Computed values

Task: estimate the an independent-particle absorption spectrum (r2SCAN+rVV10, shifted to HSE06's gap) result for SiS₄ (space group I4₁/amd, No. 141) (gap: HSE06, wavelength: 589, thickness: 500).
Answer: calculated absorption onset relative to the band gap 1.64 eV, variation of the optical absorption onset with polarisation 0.24 eV, optical absorption coefficient α at 589 nm 0.10 per μm, theoretical maximum solar cell efficiency for a film 500 nm thick 5.3 %, index of refraction at 589 nm 2.22 and birefringence at 589 nm 0.040

Q: What does r2SCAN+rVV10 give for AlGaCdTe₄ (space group I4̄, No. 82)?
A: The formation enthalpy is -0.50 eV atom⁻¹.

Q: What does DFT-r2SCAN give for AlMg₂LiTe₄ (space group I4̄, No. 82)?
A: The high-frequency dielectric constant ε∞ (r2SCAN) is 5.28.

Task: estimate the r2SCAN+rVV10 result for Ca₂H₃I (space group P3̄m1, No. 164).
Answer: mean atomic volume 16.4 A^3/atom